DFT results

[a symmetry test for piezoelectricity] ilmenite-type NaNbO3 [R-3, No. 148]: largest harvesting figure e31,f²/ε = 0.0 GPa, hydrostatic piezoelectric coefficient = 0.0 pC/N, largest piezoelectric shear coefficient = 0.0 pC/N, largest coupling of a shear thickness vibration = 0.0 %
[a symmetry test for piezoelectricity] LiCaCuSiS4 [P21/c]: largest harvesting figure e31,f²/ε = 0.0 GPa, hydrostatic piezoelectric coefficient = 0.0 pC/N, largest piezoelectric shear coefficient = 0.0 pC/N, largest coupling of a shear thickness vibration = 0.0 %
[a symmetry test for piezoelectricity] KNa2PO4 [P21/c, No. 14]: largest harvesting figure e31,f²/ε = 0.0 GPa, hydrostatic piezoelectric coefficient = 0.0 pC/N, largest piezoelectric shear coefficient = 0.0 pC/N, largest coupling of a shear thickness vibration = 0.0 %
[a symmetry test for piezoelectricity] CaMgMn2O4 [R-3m, No. 166]: largest harvesting figure e31,f²/ε = 0.0 GPa, hydrostatic piezoelectric coefficient = 0.0 pC/N, largest piezoelectric shear coefficient = 0.0 pC/N, largest coupling of a shear thickness vibration = 0.0 %
[a symmetry test for piezoelectricity] Mg6Hf2N6ClF [Fm-3m, No. 225]: largest harvesting figure e31,f²/ε = 0.0 GPa, hydrostatic piezoelectric coefficient = 0.0 pC/N, largest piezoelectric shear coefficient = 0.0 pC/N, largest coupling of a shear thickness vibration = 0.0 %